According to PBEsol, tetragonal CdLiAsO$_{4}$ [I$\bar{4}$] (remark: doubtful) has a direction-averaged hole mass m$_{h}$ (harmonic mean) of 3.941 m0.